Computed values

1. GePd2S6 (C2/m): HSE06+D3(BJ) calculated E_gap 1.0 eV
2. Ti2CoNiGe2 (titanium cobalt nickel germanide) (Pmc21): PBEsol (remark: without LO-TO splitting) top zone-centre optical mode 320 1/cm
3. CsScTe2 (Ama2): PET-OMAD-S (machine-learned potential) bulk modulus 7 GPa
4. CsCl-type BiTh: PBEsol formation energy per atom -0.6 eV atom⁻¹
5. chalcopyrite MgP2Si, [100] axis strained by +1%, remaining dimensions unchanged: DD-PBE0 calculated direct band gap 1.917 eV, median optical transition energy 5.301 eV [measured: unstrained MgP2Si (chalcopyrite, I-42d): band gap 2.03 eV (298 K, pseudodirect, E perpendicular to c, photoconductivity)]
6. intermetallic Sc6CoZn5 (Immm): r²SCAN ρ_calc 5.078 g/cm^3, avg. NN distance r_NN 2.798 Å, unit cell dimension a 4.643 Å, cell parameter along the b axis 6.654 Å, lattice constant c 13.88 Å, avg. NN distance at the Co site (8 neighbors) 2.773 Å
7. Ce2TiO6 (cerium titanium oxide) (P-3m1): optB86b-vdW (remark: doubtful) reciprocal of the direction-averaged inverse hole effective mass 1.010 m0
8. intermetallic FeCo5Pd (R3m), [11-20] axis strained by -2.4%, remaining dimensions unchanged: PET-OMat-S (machine-learned potential) E_strain 6.673 meV per atom, σ_uniaxial (tensile > 0) -7.749 GPa